Calculated properties

With PBEsol, we obtain for HgIn2 in I4/mmm a density of states within about 0.4 eV of the Fermi energy of 0.433 states/eV per atom.
Calculations on phosphorus incorporated on the silicon sublattice (P_Si) (next to 2 C) in tetragonal CSi3 in P-4m2 (1 in 24) with PBEsol yield a density of states within about 0.4 eV of the Fermi energy of 0.141 states/eV per atom.
With PBE, we obtain for monoclinic CoNi3HfZrSi4 in P2 a density of states within about 0.4 eV of the Fermi energy of 0.550 states/eV per atom, a spin polarisation in the vicinity of the Fermi level of 0.10 % and a highest spin magnetic moment among all atomic sites of 0.631 μB.
Calculations on Nb substituting for V in a sheet of VSe2 (under +1.5% of biaxial strain in its plane, 25% Nb) with r2SCAN (remark: not the ground state) yield a density of states within about 0.4 eV of the Fermi energy of 0.439 states/eV per atom and a spin polarisation in the vicinity of the Fermi level of 33.69 %.
With LDA, we obtain for Y3Sc3FeSb2 in Amm2 a density of states within about 0.4 eV of the Fermi energy of 0.988 states/eV per atom.
With PBE, we obtain for orthorhombic platinum silicide a density of states within about 0.4 eV of the Fermi energy of 0.243 states/eV per atom.
Calculations on hexagonal NiFe2Co in P-6m2 with PBE yield a density of states within about 0.4 eV of the Fermi energy of 1.237 states/eV per atom, a spin polarisation in the vicinity of the Fermi level of -47.23 % and a highest spin magnetic moment among all atomic sites of 2.432 μB.
With r2SCAN+rVV10, we obtain for a neutral cobalt vacancy (V_Co) (next to 8 Co and 4 Nb) in tetragonal TaNbCo6 in P4/mmm (32-atom cell) a density of states within about 0.4 eV of the Fermi energy of 0.931 states/eV per atom.
With PBEsol, we obtain for L12 Ni3Fe in Pm-3m a density of states within about 0.4 eV of the Fermi energy of 0.813 states/eV per atom, a spin polarisation in the vicinity of the Fermi level of -59.00 % and a highest spin magnetic moment among all atomic sites of 2.865 μB. In the lab, Ni3Fe (Pm-3m) shows an ordered moment of 2.97 μB (Cu3Au type, for Fe, ordered, neutron diffraction).
With r2SCAN+D3(BJ), we obtain for a neutral sulfur self-interstitial (S_i) in trigonal NbSnS4 in P3m1 (24-atom cell) a density of states within about 0.4 eV of the Fermi energy of 0.249 states/eV per atom.
Calculations on platinum incorporated on the copper sublattice (Pt_Cu) in C16 Al2Cu (1 in 8) with PBE yield a density of states within about 0.4 eV of the Fermi energy of 0.355 states/eV per atom.
With PBEsol, we obtain for a neutral Sr vacancy in Sr2RuNbO6 in I4/m (30-atom cell) a density of states within about 0.4 eV of the Fermi energy of 0.311 states/eV per atom, a spin polarisation in the vicinity of the Fermi level of -46.12 %, a net magnetic moment of the simulation cell (spin only) of 4.947 μB and a highest spin magnetic moment among all atomic sites of 1.180 μB.
Calculations on zinc incorporated on the silicon sublattice (Zn_Si) (next to 2 Si, 2 Ti and 3 Zr) in monoclinic Zr2TiPtSi4 in Pm (25% Zn) with PBEsol+SOC yield a density of states within about 0.4 eV of the Fermi energy of 0.477 states/eV per atom.
With PBE, we obtain for the orthorhombic titanium monoselenide(010) surface in Pnma (3.4 Å film) a density of states within about 0.4 eV of the Fermi energy of 1.201 states/eV per atom.
With AM05, we obtain for a neutral molybdenum vacancy (V_Mo) in tetragonal W7Mo in P-4m2 (32-atom cell) a density of states within about 0.4 eV of the Fermi energy of 0.536 states/eV per atom.
Calculations on trigonal hafnium ditelluride in P-3m1 (under +1.2% of biaxial strain in the (0001) plane) with LDA yield a density of states within about 0.4 eV of the Fermi energy of 0.283 states/eV per atom.
With PBEsol, we obtain for antimony incorporated on the silicon sublattice (Sb_Si) (site 3 of 3) in orthorhombic Ti3Ta2Si3 in Ama2 (1 in 12) a density of states within about 0.4 eV of the Fermi energy of 0.756 states/eV per atom.
Calculations on cubic Ni3GaN in Pm-3m with LDA yield a density of states within about 0.4 eV of the Fermi energy of 0.551 states/eV per atom.
Calculations on gold incorporated on the nickel sublattice (Au_Ni) in B20 nickel monosilicide in P2_13 (12.5% Au) with PBE yield a density of states within about 0.4 eV of the Fermi energy of 0.415 states/eV per atom.
With PBE, we obtain for a neutral silicon-on-carbon antisite defect (Si_C) (next to 1 Si and 3 W) in hexagonal WSiC2 in P6_3mc (32-atom cell) a density of states within about 0.4 eV of the Fermi energy of 0.395 states/eV per atom.
With LAK, we obtain for N substituting for Se (next to 3 W) in TaWSe2Te2 in P3m1 (under +2% of biaxial strain in the (0001) plane, 25% N) a density of states within about 0.4 eV of the Fermi energy of 0.400 states/eV per atom.
With LDA, we obtain for trigonal In3PSb2 in P3m1 a density of states within about 0.4 eV of the Fermi energy of 0.063 states/eV per atom.
With PBE, we obtain for monoclinic Zr6CN5 in P2/m a density of states within about 0.4 eV of the Fermi energy of 0.276 states/eV per atom.
With rev-vdW-DF2, we obtain for Sb substituting for Bi in NiAs-type NiBi in P63/mmc (12.5% Sb) a density of states within about 0.4 eV of the Fermi energy of 0.623 states/eV per atom.
With r2SCAN+D3(BJ)-ATM, we obtain for hexagonal TiTaAlC in P6_3mc a density of states within about 0.4 eV of the Fermi energy of 0.324 states/eV per atom.
Calculations on trigonal Ga2AsSb in P3m1 with rSCAN yield a density of states within about 0.4 eV of the Fermi energy of 0.035 states/eV per atom.
Calculations on a neutral gold-on-indium antisite defect (Au_In) (site 1 of 3) in rhombohedral Au2In3Sn in R3m (24-atom cell) with PBE+D3 yield a density of states within about 0.4 eV of the Fermi energy of 0.337 states/eV per atom.
With PBEsol, we obtain for Zr4Nb2CN5 in P2/m (close pair) a density of states within about 0.4 eV of the Fermi energy of 0.335 states/eV per atom.
Calculations on a neutral lanthanum vacancy (V_La) (15-fold site) in hexagonal La5Sn3 in P6_3/mcm (32-atom cell) with LDA yield a density of states within about 0.4 eV of the Fermi energy of 1.021 states/eV per atom.
With PBE, we obtain for AuAg in R-3m a density of states within about 0.4 eV of the Fermi energy of 0.282 states/eV per atom.
Calculations on a neutral nickel vacancy (V_Ni) in orthorhombic nickel aluminate in Fddd (28-atom cell) with PBE yield a density of states within about 0.4 eV of the Fermi energy of 0.278 states/eV per atom, a spin polarisation in the vicinity of the Fermi level of -79.15 %, a net magnetic moment of the simulation cell (spin only) of 7.986 μB and a highest spin magnetic moment among all atomic sites of 1.845 μB.
Calculations on titanium incorporated on the scandium sublattice (Ti_Sc) in CsCl-type ScAg (1 in 16) with r2SCAN yield a density of states within about 0.4 eV of the Fermi energy of 0.893 states/eV per atom.